| crystal | symmetry | system | method | remark | electron affinity χ [eV] |
|---|---|---|---|---|---|
| Mg$_{3}$Se$_{2}$Te | Cc | (010) facet, 19.4 Å slab | MGGAC | - | 3.00 |
| NiTeO$_{4}$ | Imma | (110) facet, 8.5 Å slab | r²SCAN | not the ground state | 5.48 |
| Cs$_{2}$PdS$_{2}$ (cesium palladium sulfide) | Immm | (010) facet, 11.0 Å slab | LDA | - | 3.27 |
| Zn$_{4}$HgSTe$_{4}$ | R3m | (11$\bar{2}$0) facet, 6.4 Å slab | EV93 | - | 3.25 |